{"formula": "bare Si(100), with buckled dimers (p(2×2)) versus methylated amorphous SiO2 (a model of SiOCH), with 2.8 Si-CH3 and 1.4 OH per nm²", "case": "initial uptake of PH3 with no inhibitor, precursor supplied at 10 Pa", "xc": "transition-state theory on r2SCAN+rVV10 (no better than guessing on published processes)", "remark": "this method missed its lab check on sticking probabilities; first steps on ideal surfaces, not a film's selectivity; one patch of a glass that a learned potential made; the slab may have a lower form; this approach missed its lab check on selectivity; uptake on bare Si may be too low", "Δlog₁₀(uptake rate) at 400 °C (bare Si minus SiOCH)": 22.5}